formula & symmetry & functional & result \\
\hline
(0 1 0)-oriented In$_8$SnSi$_7$O$_{28}$ surface & Cm, no. 8 & r²SCAN & γ$_{surf}$ 1.3 J m⁻² \\
(1 1 2)-oriented W$_2$FeB$_2$ surface & Immm, no. 71 & the study of adsorption in HSE06 (starting from r2SCAN's structures) & HSE06 ΔE$_{ads}$(O) -1.14 eV \\